Task: estimate the r2SCAN-D4//ωB97X-D3(BJ) result for the process CF₃CH₂(g) + e⁻ → CF₃CH(g) + H⁺(g) + 2e⁻ (parent molecule: 2,2,2-trifluoroethyl radical) (remark: not checked against measurements).
Answer: Eth (thermochemical, 0 K) 18.27 eV

Q: What does PBE0-D3(BJ)//ωB97X-D3(BJ) give for the gas-phase dissociative ionization e⁻ + TiCpBr3 → TiBr3 + Cp⁺ + 2 e⁻ (remark: not checked against measurements)?
A: The Eth (thermochemical, 0 K) is 11.38 eV.

Q: What does B2GP-PLYP-D3(BJ)//ωB97X-D3(BJ) give for the gas-phase dissociative ionization e⁻ + Sn(NMe2)3 → Sn(NMe2)2⁺ + NMe2 + 2 e⁻ (remark: not checked against measurements)?
A: The Eth (thermochemical, 0 K) is 7.85 eV.

Task: estimate the PBE0-D3(BJ)//ωB97X-D3(BJ) result for the electron-attachment-induced fragmentation of vapor-phase MoSCl₂ into MoSCl⁻ and neutral Cl (remark: not checked against measurements).
Answer: Eth (thermochemical, 0 K) 2.10 eV

Q: What does r2SCAN-D4//ωB97X-D3(BJ) give for the electron-attachment-induced fragmentation of vapor-phase VO₂F into VOF⁻ and neutral O (remark: not checked against measurements)?
A: The Eth (thermochemical, 0 K) is 4.35 eV.

Task: estimate the B2GP-PLYP-D3(BJ)//ωB97X-D3(BJ) result for electron-impact ion-pair formation from gas-phase WO₂(OH)₂ giving WO(OH)₂⁺ and O⁻ (remark: not checked against measurements).
Answer: Eth (thermochemical, 0 K) 13.59 eV

Q: What does ωB97M-V//ωB97X-D3(BJ) give for the F⁺ + Os + 2e⁻ channel in the electron ionization of gas-phase OsF (remark: not checked against measurements; includes a large, rough spin-orbit shift)?
A: The Eth (thermochemical, 0 K) is 21.79 eV.

Q: What does r2SCAN-D4//ωB97X-D3(BJ) give for the gas-phase ion-pair formation e⁻ + InMe2(NEtMe) → InMe2⁻ + NEtMe⁺ (rearranged) + e⁻ (remark: not checked against measurements)?
A: The Eth (thermochemical, 0 K) is 6.60 eV.

Task: estimate the B2GP-PLYP-D3(BJ)//ωB97X-D3(BJ) result for the gas-phase EI fragmentation pathway AlBr₃(CO) + e⁻ → [AlBr₃]⁺ + CO + 2e⁻ (remark: not checked against measurements).
Answer: Eth (thermochemical, 0 K) 10.89 eV

Q: What does r2SCAN-D4//ωB97X-D3(BJ) give for ion-pair dissociation of gaseous Y(NH₂) into Y⁺ and NH₂⁻ by electron impact (remark: not checked against measurements; a ground state's spin is unsure)?
A: The Eth (thermochemical, 0 K) is 9.55 eV.

Q: What does ωB97M-V//ωB97X-D3(BJ) give for the process AlCl₂(NH₂)(g) + e⁻ → AlCl(NH₂)(g) + Cl⁺(g) + 2e⁻ (remark: not checked against measurements)?
A: The Eth (thermochemical, 0 K) is 18.17 eV.

Q: What does CCSD(T)//ωB97X-D3(BJ) give for the electron-attachment-induced fragmentation of vapor-phase SiFBr₂ into SiBr₂⁻ and neutral F (remark: not checked against measurements)?
A: The Eth (thermochemical, 0 K) is 3.18 eV.

Q: What does ωB97M-V//ωB97X-D3(BJ) give for the gas-phase ion-pair formation e⁻ + TaCl5(SMe2) → TaCl5⁻ + Me2S⁺ + e⁻ (remark: not checked against measurements)?
A: The Eth (thermochemical, 0 K) is 6.78 eV.

Task: estimate the r2SCAN-D4//ωB97X-D3(BJ) result for the PH⁻ + SiH₃⁺ ion-pair channel of gas-phase PH(SiH₃) under electron impact (remark: not checked against measurements).
Answer: Eth (thermochemical, 0 K) 10.10 eV

Q: What does r2SCAN-D4//ωB97X-D3(BJ) give for the gas-phase ion-pair formation e⁻ + AlMe2(OAc) → AlMe(OAc)⁺ + CH3⁻ + e⁻ (remark: not checked against measurements)?
A: The Eth (thermochemical, 0 K) is 9.63 eV.

Q: What does PBE0-D3(BJ)//ωB97X-D3(BJ) give for the gas-phase dissociative ionization e⁻ + MoCpBr2 → MoCpBr⁺ + Br + 2 e⁻ (remark: not checked against measurements)?
A: The Eth (thermochemical, 0 K) is 9.85 eV.